DFT results

the gas-phase exchange reaction Sn(N(CH3)2)4 + SiH2Cl2 → Sn(N(CH3)2)3Cl + SiH2ClN(CH3)2 was studied in transition-state theory with Eckart tunneling on PBE0-D3(BJ)//ωB97X-D3(BJ) (remark: not checked against measurements; part of the path wasn't followed, so the barrier may be higher; a lower saddle may exist; overstated, as the saddle lies below the reactants), where its log10 of the rate constant in cm³ molecule⁻¹ s⁻¹ (100 °C, high-pressure limit) equals -15.4, its log10 of the rate constant in cm³ molecule⁻¹ s⁻¹ (200 °C, high-pressure limit) equals -15.4, its log10 of the rate constant in cm³ molecule⁻¹ s⁻¹ (300 °C, high-pressure limit) equals -15.5 and its log10 of the rate constant in cm³ molecule⁻¹ s⁻¹ (400 °C, high-pressure limit) equals -15.4.

The (Zr(Si) + Hf(Si)) complex in alpha-quartz silicon(IV) oxide [P3221, trigonal] (charge +1, spin 1/2, about C1 symmetry, nucleus: O with 1 Si at 1.62 Å and 1 Zr at 1.90 Å, 2.52 Å from the atom with the most spin) was studied in DD-PBE0 on HSE06 geometries, where its isotropic ¹⁷O hyperfine coupling a equals -7.55 MHz, its axial ¹⁷O hyperfine coupling b (A∥ = a + 2b) equals -6.00 MHz, its quadrupole coupling eQVzz/h of ¹⁷O equals -2.84 MHz and its net spin on the atom (in its Voronoi cell) equals 0.029 electrons.

Within TASK, vacant N site near the junction of Si2N2O with the (001) surface of Si (interface 1, depth 0.4 Å into a-Si2N2O, 3 silicon neighbors) (remark: one site in one model; one charge is only metastable; the same calculation in HSE06 missed its lab check) is found to have a transition level above valence band of Si (+1/0) of 1.44 eV and a transition level above valence band of Si (+1/-1) of 1.21 eV.

Y on Al's site next to interstitial N in wurtzite AlN [P63mc] (charge +3, atom: Y with 6 N at 2.14 to 3.05 Å, part of the defect) was studied in r²SCAN, where its Bader charge of Y (ground state) equals 1.97 e.

A Zn atom (bonded to 4 O at 1.91 to 2.10 Å) in amorphous Ga-Zn oxide (Ga:Zn = 1:2) (defect-free, quenched sample 6) was studied in HSE06 on r2SCAN geometries (remark: such values missed their lab check; a learned potential made the glass), where its quadrupole coupling C_Q of ⁶⁷Zn equals 19.0 MHz.

Within r²SCAN, an O atom (bonded to 3 In and 1 Zn; 3.43 Å from the defect) at an O vacancy holding one H (charge +1; as H on metal; the missing O was bonded to 2 In and 2 Zn; nearest metals Zn at 1.8 Å, Zn at 2.0 Å, In at 2.1 Å, In at 3.0 Å and In at 3.7 Å) in amorphous In-Zn-O with In:Zn = 2:1 (remark: not checked against measurements; a learned potential made the glass; includes a lasting rearrangement of the glass; without the cell's charged background, about 0.2 eV higher per unit of positive charge; with the core hole its sign may differ) is found to have an initial-state O 1s binding-energy shift (relative to its element's mean in the defect-free film) of 0.10 eV and an initial-state O 1s binding-energy shift (relative to the same atom without the defect) of -0.08 eV.

Er:Hf0.5Zr0.5O2 in the antipolar Pbca phase, 6.25 cation% Er, with compensating V_O on 1.56% of O sites (lattice-matched to the polar phase's (111) plane under +2% biaxial strain, own minimum-energy orientation, cation disorder from a single Hf15Zr15Er2O63 SQS) was studied in GGA-PBEsol (remark: not checked against measurements), where its shortest edge of the pseudocubic cell equals 5.072 Å, its middle edge of the pseudocubic cell equals 5.124 Å and its longest edge of the pseudocubic cell equals 5.280 Å.

The reaction O-H* + O-Ta(NtBu)(NEt2)2* → (O)2Ta(NtBu)(NEt2)* + HNEt2 (later ligand exchange; following O-H* + Ta(NtBu)(NEt2)3 → O-Ta(NtBu)(NEt2)2* + HNEt2; the grafted Ta is bonded to two O of the surface) on a-InGaZnO4 with 6.9 OH/nm² (1.16 nm² surface cell) was studied in transition-state theory on HSE06-D3(BJ)//r2SCAN+rVV10 (remark: r2SCAN+rVV10 missed its lab check on barriers; a higher saddle may lie on the way; a lower path may exist; one patch of a glass that a learned potential made; the products lie above the transition state), where its log10 of the rate constant of crossing the barrier in s⁻¹ (100 °C) equals 0.1, its log10 of the rate constant of crossing the barrier in s⁻¹ (200 °C) equals 2.7, its log10 of the rate constant of crossing the barrier in s⁻¹ (300 °C) equals 4.3 and its log10 of the rate constant of crossing the barrier in s⁻¹ (400 °C) equals 5.5.

Within LC-ωPBE-D3(BJ)/SMD//B3LYP-D4, H3PO4-mediated hydrolytic Ge–Ge scission of GeH(GeH3)(OH)-GeH3, a cluster model for germanium, in water (reactants plus 3 explicit H2O, etchant conc. 1 M, direct non-adduct route) (remark: this method missed its lab check; ωB97M-V's barriers for Ge and SiGe are far above those from measured etch rates) is found to have a Gibbs energy barrier at 25 °C (largest rise from the reactants or any minimum reached first) of 160.7 kJ/mol and a log10 of the Eyring rate per bond in s⁻¹ (25 °C, 1 mol/L of etchant) of -15.4.

Within rev-vdW-DF2 on r2SCAN+rVV10 geometries, the reaction Ti-O + NH3 → Ti-NH2 + H-O of one molecule with one Ti-O bond in amorphous SrTiO3 (at the bond with the lowest transition state found) (remark: barely checked against measurements; a learned potential made the glass; probably about 0.2 eV too low, to judge by coupled cluster on molecules; the search is unsure in glasses with a metal; the attacked bond doesn't fully break) is found to have an activation barrier (from the molecule's lowest state beside the bond) of 0.18 eV.

Al on Zr's site next to Y on Zr's site in monoclinic ZrO2 [P21/c] (charge -2, atom: O with 1 Al at 1.87 Å, 1 Zr at 2.08 Å and 1 Y at 2.25 Å, 1.9 Å from the defect) was studied in r2SCAN ΔSCF (remark: such values missed their lab check), where its core-level O 1s binding-energy shift (relative to the same site in the perfect crystal) equals -0.82 eV, its core-level O 1s binding-energy shift (relative to the mean over O's sites in the perfect crystal) equals -1.05 eV, its initial-state part of the O 1s shift (relative to the same site in the perfect crystal) equals -1.04 eV and its final-state (screening) part of the O 1s shift (relative to the same site in the perfect crystal) equals 0.22 eV.

A Cl atom (in Cl3Zr; bonded to Zr) of the adsorbed product of the step ZrCl4 → ZrCl3* + Cl* on clean m-HfO2(-111) (adsorbed at an areal density of 0.76/nm²) was studied in HSE06 ΔSCF on r2SCAN+rVV10 geometries (remark: its lab check passed, but had no case like this; the product may have lower forms), where its core-level Cl 2p3/2 binding energy (from the vacuum level of the adsorbate-free surface, calibrated to one measured line) equals 203.96 eV.